Relaxed structures from a DFT study of C substituting for Si at the coincidence interface of tetragonal MoSi2(110) with N-terminated WC-type TaN(0001)

They can include metastable forms and reference structures, such as a clean host or a free molecule. Learned potentials proposed many of the starting structures, and made any amorphous part.

A slab (CMo26N36Si51Ta27), relaxed in r2SCAN with the first 30 atoms held:
141
Lattice="9.0347 0 0 4.4959 7.8367 0 0 0 36.56" pbc="T T F"
Ta 1.524 0.861 13.285
Ta 4.496 0.863 13.322
Ta 2.999 3.505 13.303
Ta 4.472 6.081 13.3
Ta 7.511 6.122 13.287
Ta 10.539 6.083 13.31
Ta 7.519 0.87 13.385
Ta 6.007 3.479 13.376
Ta 9.02 3.482 13.363
N 9.16 1.657 14.522
N 10.509 4.342 14.503
N 4.483 4.357 14.505
N 7.504 4.51 14.52
N 12.018 6.946 14.511
N 2.969 1.717 14.634
N 5.902 1.678 14.597
N 5.995 6.963 14.581
N 8.972 6.95 14.637
Si 9.589 1.343 16.235
Si 7.448 5.036 16.233
Si 5.285 6.551 16.226
Mo 7.471 7.817 16.174
Si 5.327 1.342 16.294
Si 2.987 2.552 16.283
Si 9.707 6.548 16.286
Mo 5.165 3.935 16.488
Mo 9.79 3.927 16.455
Mo 11.992 7.749 16.491
Si 11.974 5.192 16.64
Si 7.537 2.621 16.73
C 5.753 1.603 5.036
N 6.054 1.76 6.192
N 3.007 1.777 6.495
N 9.009 1.78 6.506
N 4.488 4.33 6.502
N 7.538 4.32 6.504
N 10.525 4.354 6.452
N 6.001 6.966 6.538
N 9.045 6.952 6.496
N 11.995 6.967 6.504
Ta 2.992 3.484 7.431
Ta 9.025 3.486 7.443
Ta 10.518 6.09 7.433
Ta 1.496 0.842 7.534
Ta 4.519 6.108 7.535
Ta 7.481 6.106 7.534
Ta 4.43 0.824 7.553
Ta 7.601 0.817 7.571
Ta 6.002 3.578 7.569
N 6.02 1.744 8.993
N 2.999 1.7 9.092
N 9.029 1.701 9.106
N 4.537 4.378 9.099
N 7.48 4.377 9.105
N 10.521 4.352 9.057
N 5.999 6.965 9.123
N 8.975 6.983 9.092
N 12.061 6.985 9.101
Ta 3.002 3.48 10.433
Ta 9.016 3.48 10.448
Ta 10.52 6.1 10.435
Ta 1.501 0.869 10.465
Ta 4.515 0.873 10.457
Ta 7.521 0.873 10.474
Ta 6.011 3.481 10.471
Ta 4.498 6.096 10.466
Ta 7.508 6.098 10.466
N 10.523 4.353 11.844
N 6.012 1.74 11.906
N 9.028 1.747 11.882
N 3.011 1.759 11.863
N 4.498 4.348 11.857
N 7.519 4.353 11.881
N 5.991 6.961 11.861
N 9.03 6.964 11.865
N 12.016 6.965 11.86
Si 6.376 7.183 18.545
Si 4.073 0.617 18.607
Mo 1.847 1.938 18.631
Mo 8.608 5.864 18.631
Si 8.631 0.599 18.667
Mo 6.338 1.929 18.707
Si 4.107 3.24 18.666
Si 10.847 4.54 18.712
Si 6.326 4.578 18.666
Mo 4.102 5.865 18.713
Si 10.862 7.177 18.668
Si 8.643 3.263 18.769
Si 5.231 1.287 20.944
Si 9.768 1.288 20.921
Si 2.953 2.579 20.908
Si 7.466 2.582 20.946
Mo 5.229 3.894 20.939
Mo 9.744 3.901 20.937
Si 7.49 5.223 20.921
Si 12.02 5.219 20.931
Si 5.214 6.511 20.926
Si 9.714 6.506 20.91
Mo 7.471 7.818 20.914
Mo 11.986 7.824 20.938
Si 4.089 0.628 23.19
Si 8.611 0.627 23.199
Mo 1.837 1.947 23.19
Mo 6.361 1.935 23.197
Si 4.106 3.251 23.184
Si 8.622 3.251 23.19
Si 6.345 4.548 23.199
Si 10.858 4.547 23.202
Mo 4.088 5.866 23.184
Mo 8.612 5.853 23.191
Si 6.358 7.173 23.187
Si 10.868 7.17 23.193
Mo 5.217 3.914 25.423
Si 12.012 5.202 25.418
Mo 7.478 7.815 25.432
Si 5.237 1.303 25.464
Si 9.761 1.281 25.461
Si 2.969 2.581 25.477
Si 7.472 2.594 25.456
Mo 9.731 3.903 25.475
Si 7.493 5.22 25.471
Si 5.225 6.516 25.462
Si 9.724 6.517 25.485
Mo 11.999 7.795 25.472
Mo 6.364 2.002 27.58
Si 10.947 4.467 27.583
Si 6.37 4.56 27.65
Si 4.08 0.629 27.713
Si 8.604 0.721 27.738
Mo 1.864 1.882 27.659
Mo 4.095 5.809 27.657
Mo 8.629 5.887 27.709
Si 6.386 7.139 27.745
Si 8.598 3.19 27.814
Si 10.814 7.37 27.792
Si 4.184 3.196 27.857
Mo 10.906 5.788 29.633
Si 2.017 3.273 29.71
Si 8.787 4.42 29.793
Mo 13.009 7.037 29.772
Si 4.155 4.569 30.027
